Computed values

monoclinic ZrO2 in P21/c, Zr_{i} center, net charge +2 e by r2SCAN meta-GGA -> Bader effective charge of an individual Zr atom at a distance of 2.9 Å from the defect center 2.58 e, Bader effective charge of an individual Zr atom at a distance of 3.0 Å from the defect center 2.60 e, Bader effective charge of an individual O atom at a distance of 3.2 Å from the defect center -1.36 e, Bader effective charge of an individual Zr atom at a distance of 3.2 Å from the defect center 2.64 e, Bader effective charge of an individual Zr atom at a distance of 3.3 Å from the defect center 2.66 e, Bader effective charge of an individual O atom at a distance of 3.4 Å from the defect center -1.36 e
HfZrO4 in Pc, Ge on Hf's site, polar orthorhombic phase, Hf and Zr in alternate (001) planes, charge -2 by r2SCAN meta-GGA -> mean QTAIM charge q(Zr) of 2 atoms 3.4 Å from the centre of the defect 2.67 e, Bader effective charge of an individual O atom at a distance of 3.4 Å from the defect center -1.33 e, mean QTAIM charge q(Zr) of 2 atoms 3.5 Å from the centre of the defect 2.66 e, Bader effective charge of an individual Hf atom at a distance of 3.6 Å from the defect center 2.64 e, mean QTAIM charge q(Zr) of 2 atoms 3.6 Å from the centre of the defect 2.67 e, mean QTAIM charge q(Hf) of 2 atoms 3.7 Å from the centre of the defect 2.66 e